{"compound": "Bi3SbTe6", "system": "sheet, -2.4% biaxial strain in its plane", "method": "HSE06 hybrid DFT", "calculated smallest direct gap [eV]": 1.574}
{"compound": "ordered Hg3P0.5As1.5", "space_group": "R-3m", "method": "DFT-LDA", "density of states at the Fermi level [states/eV per atom]": 0.497}